aluminum nitride (AlN), Ca_{Al}-H_{i} pair, charge +1, spin 1/2, about C1 symmetry, nucleus: Al with 4 N at 1.86 to 1.90 Å, 1.9 Å from the atom with the most spin by r2SCAN on HSE06 geometries → ²⁷Al quadrupolar coupling constant 5.84 MHz, site spin magnetisation (Voronoi-cell integration) -0.005 electrons
corundum (alumina), Ca_{Al}-N_{O} pair, charge +1, spin 1/2, about C1 symmetry, nucleus: Al with 6 O at 1.83 to 2.01 Å, 2.63 Å from the atom with the most spin by DFT-HSE06 (remark: this charge is never the stable one) → ²⁷Al quadrupolar coupling constant 1.73 MHz, quadrupole asymmetry parameter 0.34, site spin magnetisation (Voronoi-cell integration) 0.005 electrons, PAW-sphere s spin population of the atom 0.002 electrons, PAW-sphere p spin population of the atom 0.002 electrons, d-orbital spin population in the atom's PAW sphere 0.001 electrons